First-principles data

tetragonal Sm₂Au₂Cd [P4/mbm]
functional: r2SCAN
ρ: 10.98 g/cm3
E_hull (compound itself excluded from the hull): 2 meV/atom
Fermi-level density of states: 0.75 per eV per atom